Calculated properties

Formula; Symmetry; Case; Functional; Result
orthorhombic ZnTiO₃; No. 36; +3% [010] uniaxial strain, lateral dimensions fixed; DFT-PBEsol; "strain energy Es 5.763 meV per atom; uniaxial stress (tension positive) 5.657 GPa"
orthorhombic InAl₃P₃Sb; No. 25; -1.5% equibiaxial strain in (001); r2SCAN+rVV10; "strain energy Es 3.867 meV per atom; avg. in-plane stress (+ = tension) -1.770 GPa"